Computed values

According to rev-vdW-DF2, the band of the umbrella of CH3 bonded to Si (one mode per cell) at the reacting site after the step O-H* + SiMe2(NMe2)2 → O-SiMe(NMe2)2* + CH4 on a-SiO2 surface at a coverage of 4.1 OH/nm² (1.5 nm² cell) (remark: such values missed their lab check in r2SCAN+rVV10; one small patch, and a learned potential made the glass; the product may have lower forms) has a wave number (harmonic) of 1249 cm⁻¹.
According to PBEsol, the band of the Ge-H stretch of GeH2 bonded to two Si (the lower in wavenumber of 2 such; one mode per cell) at the reacting site before the step Cl* + H* → HCl(g) (with one atom from each of two neighbouring top atoms that aren't dimerised (GeH-Cl and GeH-H); each site atom also has an outer H) on Si(001)-2×1 with all other surface sites capped by H (2.4 nm² cell) has a wave number (harmonic) of 2006 cm⁻¹.
According to RPBE at r2SCAN's lattice, interstitial H complexed with Mg replacing Al in α-Al2O3 (charge +2, C1 symmetry, local vibrational mode: the 3rd highest of 3, a bend or wag of H across its bond to O) has a wave number within the harmonic approximation of 1042 cm⁻¹.
According to r2SCAN, a N self-interstitial in beta-Si3N4 (charge 0, C1 but nearly Cs symmetry, local vibrational mode: the 2nd highest of 2, an asymmetric Si-N-Si stretch, in a phonon gap) (remark: its lab check passed, but had no case like this) has a wave number within the harmonic approximation of 824 cm⁻¹, a harmonic wavenumber after ¹⁴N → ¹⁵N isotopic substitution at the defect N atom of 817 cm⁻¹ and a harmonic LVM frequency (¹⁵N instead of ¹⁴N on one atom 1.32 Å away from the defect nitrogen) of 814 cm⁻¹.
According to RPBE at r2SCAN's lattice, interstitial H complexed with Mg replacing Zn in wurtzite ZnO (#186) (charge +1, Cs symmetry, local vibrational mode: the 2nd highest of 7 found about its light atoms, a bend or wag of H across its bond to O) has a wave number within the harmonic approximation of 688 cm⁻¹.
According to r2SCAN+rVV10, the band of the Hf-Cl stretch of Cl bonded to Hf (mixed with the skeletal bend at Hf bonded to three Cl and three O; skeletal bend at Hf bonded to Cl and six O; one mode per cell) at the reacting site before the step O-HfCl3* + H2O → O-HfCl2(OH)* + HCl (earlier: HfCl4 binds at O-H and loses Cl as HCl) on hydroxylated m-HfO2(-111) (2.3 terminal OH and 2.3 μ-OH per nm²) (1.3 nm² cell) (remark: such values missed their lab check in r2SCAN+rVV10; less sure, as it couples to atoms that were held) has a wave number (harmonic) of 360 cm⁻¹ and a ν̃_harm with H replaced by ²H of 358 cm⁻¹.
According to r2SCAN+rVV10, the band of the torsion of CH3 bonded to N (4 modes per cell) at the reacting site after the step Ge-H* + Hf(NEtMe)4 → Ge-Hf(NEtMe)3* + HNEtMe on (2×1)-reconstructed Ge(100) surface with each dimer atom capped by a single H (1.3 nm² cell) (remark: the product may have lower forms) has an intensity-weighted average harmonic wavenumber of 313 cm⁻¹ and a ν̃_harm with H replaced by ²H of 257 cm⁻¹.